First-principles data

Formula; Symmetry; Method; Elastic modulus C44 [GPa]; Highest Gamma-point phonon wavenumber of the calculated cell [cm-1]; Alloy formation enthalpy from the R3 parent compounds In6NP4As and Ga6NP4As [meV per atom]; VRH Poisson's ratio; Theoretical Vickers hardness (H_v, empirical model) [GPa]; Isotropic aggregate V_P [km s⁻¹]
rhombohedral AsGaIn5NP4; R3, rhombohedral; PBEsol; 28.09; 473.5; -13.52; 0.299; 5.161; 4.798